{"formula": "C12H12S4", "sg": "P21/c", "case": "at 8 GPa", "xc": "optB88-vdW", "electron band mass [m_0]": 4.00}
{"formula": "C4H9Cl2F3O3PSSb", "sg": "P21/c", "xc": "HISS+SOC", "electron band mass [m_0]": 3.26}
{"formula": "InSc3STe5", "sg": "Cm", "xc": "BEEF-vdW", "electron band mass [m_0]": 0.39}
{"formula": "Sr2AlNbO6 (strontium aluminum niobate)", "sg": "Fm-3m", "case": "uniaxial strain ε = +3.6% along [111]", "xc": "PBEsol", "electron band mass [m_0]": 0.85}